Compound  Symmetry  Case  Functional  Remark  Result
gaseous CuCl(NCMe)  -  name: (acetonitrile)chlorocopper  r2SCAN-D4//ωB97X-D3(BJ)  not checked against measurements  vertical detachment energy of the rearranged anion 2.56 eV
trigonal Al3Ni2  P-3m1, #164  Pt diffusing by the vacancy mechanism, substituting for Ni, as a complex with a vacant Ni site  RPBE on r2SCAN geometries  the same calculation in r2SCAN missed its lab check  extrinsic diffusion activation energy (fixed vacancy concentration) 2.38 eV
transition state for the gas-phase ligand-exchange reaction Mo(CH3)F5 + Al(CH3)3 → Mo(CH3)2F4 + Al(CH3)2F  -  reaction path with spin multiplicity 1  ωB97X-V  -  unsigned imaginary frequency νi 122 cm^-1; overall charge on the first reactant's atoms by Hirshfeld (stockholder) partitioning 0.19 e
OH-Si(111) (every atop Si site bearing one OH)  -  etch step (*Si)3Si(OH) + HCl(g) → (*Si)3SiCl + H2O(g) (HCl replacing OH), supercell cross-section 1.15 nm²  rev-vdW-DF2//r2SCAN+rVV10  r2SCAN+rVV10 missed its lab check on barriers; a higher saddle may lie on the way; the saddle covers only a later part of the step  ΔE‡ relative to the adsorbed reactants 0.54 eV
Sc in the Σ5 (001) twist grain boundary of FCC Cu  -  solute concentration at the boundary of 1 atom/0.64 nm²  DFT (PBEsol)  the same calculation in r2SCAN missed its lab check; may depend strongly on the coverage  impurity segregation energy from substitutional solution in bulk copper, energetically most favourable site (negative if bound) -0.63 eV
adsorbed CHNH on the Al-terminated ZrAl3(110) slab in the D0₂₃ structure  -  -  rev-vdW-DF2  -  N–H bond length in the adsorbate 1.03 angstrom
gas-phase abstraction Ru(acac)3 + H → Ru(CH3C(O)CHC(CH2)O)(acac)2 + H2  -  acac: acetylacetonate  transition-state theory with Eckart tunneling on ωB97M-V//ωB97X-D3(BJ)  not checked against measurements  log10 rate constant (cm3 molecule-1 s-1, 100 °C, high-P limit) -14.8; log10 rate constant (cm3 molecule-1 s-1, 200 °C, high-P limit) -14.1; log10 rate constant (cm3 molecule-1 s-1, 300 °C, high-P limit) -13.5; log10 rate constant (cm3 molecule-1 s-1, 400 °C, high-P limit) -13.1
clausthalite (PbSe)  -  In substituting for Pb  r2SCAN+rVV10  -  Bader charge of the In atom in charge state +1 1.22 e; Bader charge of the In atom in charge state -1 0.61 e
amorphous InGaZnO4 generated with a cooling rate of 3 K/ps  -  metal with the most spin at an O vacancy holding one H (charge 0; with one electron trapped on metals)  r2SCAN meta-GGA  not checked against measurements; a learned potential made the glass; this method's Ga and In couplings were 30 to 70% too small in two measured radicals; the isotropic part lacks core polarization; such forms are almost never the stable ones; most sites may ionize in a larger cell; some sites aren't minima in HSE06  isotropic hyperfine coupling constant of ¹¹⁵In, mean over 6 sites where the atom is In 3018 MHz; lowest ¹¹⁵In Fermi contact hyperfine coupling over 6 sites where the metal in question is In 1143 MHz; maximum ¹¹⁵In a_iso across the 6 sites where that metal is indium 7256 MHz; site-to-site 1σ variation in the isotropic hyperfine coupling of ¹¹⁵In over the 6 sites where that is In 2214 MHz
monoclinic Ga2O3  -  complex of Sn substituting for Ga and a Ga vacancy, charge -1, spin 1/2, on the Ga site with 4 O at a mean 1.84 Å and the Ga site with 4 O at a mean 1.84 Å, about Cs symmetry, nucleus: Sn with 6 O at 2.02 to 2.06 Å, part of the defect, 3.71 Å from the atom with the most spin  r2SCAN on HSE06 geometries  this charge is never the stable one  atomic spin population (Voronoi partitioning) 0.000 electrons
Si3H8* → SiH3SiHSiH3* + H* reaction on PF3-precovered (3.1 PF3/nm²) RuSi(110) of CsCl type with Ru/Si termination  -  cell cross-section 0.97 nm^2  harmonic transition-state theory on optB88-vdW//rev-vdW-DF2  the same calculation in rev-vdW-DF2 missed its lab check on clean surfaces' barriers; an adsorbate has partly split; an adsorbed state may be short-lived  log10(k_rev/s⁻¹) at 300 °C, per site at unit coverages 5.7
NH3* dissociation to NH2* + H* on PF3/Rh(111) with 3.0 PF3 species/nm²  -  cell cross-section 1.01 nm^2  RPBE//rev-vdW-DF2  any barrier to entering the layer is left out  saddle-point energy with respect to the gaseous reactant 0.88 eV
the reaction SiH3Cl* → SiH2Cl* + H* on Si-terminated tetragonal MoSi2(112) precovered with 1.8 C6H6 per nm²  -  1.65 nm² cell  harmonic transition-state theory on rev-vdW-DF2  this method missed its lab check on clean surfaces' barriers; DFT didn't follow the whole path  log₁₀ of the forward rate constant kf (s⁻¹) at 200 °C 8.6; log₁₀ of the forward rate constant kf (s⁻¹) at 300 °C 9.1; log₁₀ of the forward rate constant kf (s⁻¹) at 400 °C 9.5; log10 γ (reaction probability per gas-phase collision with the surface, no blocking by the layer, 300 °C) -2.2
CoAl  Pm-3m  in biaxial tension in (111), equal strains in the plane, free along its normal  r2SCAN meta-GGA  run without spin, though a magnetic state lies lower at the highest stress  average in-plane true stress at 12% biaxial strain 33.2 GPa; average in-plane true stress at 14% biaxial strain 35.1 GPa; average in-plane true stress at 16% biaxial strain 36.4 GPa; average in-plane true stress at 18% biaxial strain 37.0 GPa; average in-plane true stress at 20% biaxial strain 37.2 GPa; average in-plane true stress at 22% biaxial strain 36.9 GPa
uncovered (111) face of platinum  -  C atom (in CH3; bonded to 3 H, and to Pt of the surface; one of 2 alike) of reacted GaMe3 (split into CH3Ga (on Pt) and 2 × CH3 (on Pt)), θ = 0.94 nm⁻²  RPBE ΔSCF on r2SCAN+rVV10 geometries  its lab check passed, but had no case like this; other products may be lower  C 1s binding energy (referenced to the Fermi level, calibrated to one measured line) 283.06 eV
cubic GaAs  -  complex of antisite As on the Ga sublattice and O substituting for As, charge state +1, C_3v symmetry  RPBE at r2SCAN's lattice  -  average O–Ga bond length (3 bonds of the defect O, 64-site supercell, single k-point) 2.013 angstrom
interstitial H near the interface of HfO2 on Ge(001)  -  3.9 Å into the Ge from interface 1, the upper (001) face of Ge against HfO2, bonded to 1 Ge at charge +1, bonded to 1 Ge at charge -1, Fermi level at the VBM of Ge, against H2 molecules  r2SCAN meta-GGA  one site in one model; includes a wider rearrangement of the stack; not converged with the cell's size; its depth differs with its charge; not checked against measurements  defect formation energy in charge state +1 -1.13 eV
α-Al2O3  R-3c, #167  complex of C substituting for O and C substituting for O, charge 0, spin 1, about C1 symmetry, nucleus: Al with 5 O at 1.86 to 2.06 Å, 3.28 Å from the atom with the most spin  PBEsol on HSE06 geometries  the isotropic part lacks core polarization  a_iso(²⁷Al) 34.7 MHz; b(²⁷Al) = (A∥ − A_iso)/2 3.93 MHz
Ga vacancy near the HfO2/GaN(0001) interface  -  6.1 Å inside GaN from its Ga-polar (0001) interface with HfO2 (interface 1), bonded to 4 N  HSE06 hybrid DFT  one site in one model; this method missed its lab check  ε(0/-1) − E_VBM, GaN 1.34 eV; conduction band minimum of GaN minus the (0/-1) charge transition level 1.87 eV; thermodynamic transition level ε(0/-1) relative to the valence band maximum of amorphous HfO2 2.46 eV; CTL (0/-1) depth below the a-HfO2 CBM 3.09 eV
rutile GeO2  P42/mnm  W on Ge's site, charge +2, no free-carrier scattering, 1e20 defects/cm³, 300 K, relaxation-time approximation  r2SCAN + T-matrix and Boltzmann transport  this method missed its lab check on dopants that give free carriers; the defect's scattering is probably a little low  phonon frequency f_50 at 50% of the accumulated κph 4.0 THz; Λph at 50% cumulative κph 42 nm
Ge(100)-(2×1) with one SH and one H on each dimer, all SH on the same side of the dimer row  -  etch step (*Ge)2(*GeH)Ge(SH) + HCl(g) → (*Ge)2GeCl(SH) + *GeH2 (HCl breaking the Ge-Ge dimer bond), initial-state site: d(Ge–S) = 2.26 Å, d(Ge–Ge) = 2.45, 2.46, 2.50 Å, cell area 1.28 nm²  rev-vdW-DF2//r2SCAN+rVV10  not checked against measurements  pre-reaction adsorption energy, negative for a bound state -0.31 eV; product energy with respect to the separated reactants -0.29 eV
O2 adsorbed on α-cristobalite SiO2(101) with 4.9 Si-H per nm²  -  coverage 0.61 per nm², intact  r2SCAN+rVV10  not checked against measurements; at best metastable, as a reacted form is lower in r2SCAN+rVV10  E_ads (negative for stable adsorption) -0.14 eV
hexagonal GaN  P63mc, #186  N primary knock-on atom (PKA), wurtzite phase, primary knock-on atom with 4 Ga nearest neighbors, 192-atom simulation cell, T = 0 K, initial velocity along [-0.79 -0.21 1 -0.34], 40° from the vector to a nearest neighbor, aimed 1.2 Å wide of the Ga atom 1.5 Å ahead, one 42.8 eV recoil event  r2SCAN molecular dynamics  -  kinetic energy of the primary knock-on atom at 25.83 fs 0.84 eV; kinetic energy of the primary knock-on atom at 39.42 fs 2.71 eV; kinetic energy of the primary knock-on atom at 58.09 fs 2.00 eV; kinetic energy of the primary knock-on atom at 87.38 fs 0.90 eV; kinetic energy of the primary knock-on atom at 129.49 fs 0.51 eV; kinetic energy of the primary knock-on atom at 195.67 fs 2.07 eV
bilayer of H-WSTe (S-W-Te from the bottom) on H-WSTe (Te-W-S from the bottom) sliding from AbA BcB to AbA CaC stacking  -  stacking sequence read from the bottom up, capital letters denote anions  DFT-LDA  not checked against measurements; the LDA lacks long-range dispersion  Eb 13.58 meV/Å²
zinc-blende ZnS  F-43m  Ag on Zn's site next to Na on Zn's site, in its lowest form at each charge  HSE06 hybrid DFT  not checked against measurements  P_min (q = -1, EF at VBM), lowest principal value of the elastic dipole tensor Pij (P > 0 for expansion) 5.1 eV; P2 (principal elastic dipole components ordered P1 ≤ P2 ≤ P3, positive = expansive), q = -1, EF = E_VBM 10.4 eV; elastic dipole tensor, max. principal value (q = -1, EF at VBM, > 0 for expansion) 10.6 eV
the gas-phase ligand exchange InCl3 + SiH(CH3)3 → InHCl2 + SiCl(CH3)3  -  -  ωB97X-D3(BJ)  -  r_In–H (new bond in product 1) 1.69 angstrom; Mayer bond order of the new In-H bond in the first product 0.95; net atomic charge of In in the first product by Hirshfeld partitioning 0.62 e; Si-Cl distance (new bond, second product) 2.08 angstrom; Mayer bond order of the second product's new silicon–chlorine bond 1.09; net charge on Si in the second product from Hirshfeld population analysis 0.39 e
wurtzite AlN  -  Ir substituting for Al, charge 0, spin 1, about C3v symmetry, nucleus: Al with 4 N at 1.88 to 1.91 Å, 3.21 Å from the atom with the most spin, mean of 3 alike  DD-PBE0 on HSE06 geometries  the isotropic part lacks core polarization  a_iso(²⁷Al) 5.77 MHz; b(²⁷Al) = (A∥ − A_iso)/2 0.57 MHz
Pd(001)/wz-Al0.67Sc0.33N(0001)/Pd(001) heterostructure under short-circuit conditions  -  8-cation-layer monodomain film, zigzag-chain ordering of the minority cation, abrupt interfaces, face-centered cubic palladium strained to match  spin-polarized r2SCAN+rVV10 on geometries relaxed without spin  the same calculation in r2SCAN+rVV10 missed its lab check; the electrode is strained by up to 6.7%; an electrode reconstructed; includes any change in the interface's bonding  Φn(P away from electrode) − Φn(P toward electrode) 0.56 eV
Ru-for-Al substitution at the Al3Sc(111)‖w-AlN(000-1) (N-terminated) coincidence interface  -  1.16 nm² of interface per solute atom, surface cell ratio 4:13, relative rotation 13.9°, residual AlN strain 3.2% / 3.2%  RPBE  not checked against measurements; an idealized interface, with no sites tried inside the AlN; the solute relaxes over 1 Å off that site  solute binding energy at the most stable site relative to a substitutional site in bulk Al3Sc, negative if bound -0.58 eV
tetragonal TiSrO3  I4/mcm, #140  Mo substituting for Ti, net spin moment: 1 μB for charge +1, 2 μB for charge 0  HISS  depends on the cell's size; may include a distortion of the host itself; this method missed its lab check  donor level (0/+1) above Ev 3.10 eV; donor level (0/+1) below Ec 0.96 eV
reaction HfCpCl3* → Hf(cyclo[CCHCHCHCH])Cl3* + H* on Si-terminated HfSi(210) (axes b < c < a)  -  -  RPBE//rev-vdW-DF2  this method puts whole depositions too far uphill; an adsorbate's ring lies on the surface, and has nearly left its metal  reaction energy relative to isolated adsorbed species, without coadsorbate interactions 0.54 eV
Zn interstitial in a-Ni60Nb40  -  largest interstitial voids as initial sites, relaxed, arithmetic mean over sites  RPBE on r2SCAN geometries  not checked against measurements; a learned potential made the glass  solution energy with bulk zinc as the reference state 0.51 eV; solution energy at the transition state of the lowest-barrier hop (bulk Zn reference) 1.68 eV